[DFT (LDA)] Sc2Te3 (scandium sesquitelluride), atomically thin sheet, +2% uniaxial strain along the shortest lattice vector: harmonic mean of the directional hole effective masses = 0.145 m_0, ΔE vs. the undeformed cell = 2.504 meV per atom, uniaxial stress (tension positive) = 1.402 N/m
[r2SCANh] rhombohedral Fe1 Ga1 La2 O6 (space group R-3, #148) (remark: not the ground state): calculated bandgap = 2.88 eV
[revPBE] Se4 Sn1 Ta1, atomically thin sheet, +1.2% in-plane biaxial strain: work function Φ = 5.11 eV
[DFT-PBEsol] cubic Cr1 N1 Ti3 (space group Pm-3m, #221), at 1.5 gigapascals: DOS near EF (about ±0.2 eV) = 1.000 states/eV per atom, electron spin polarization in an energy window around EF = 21.78 %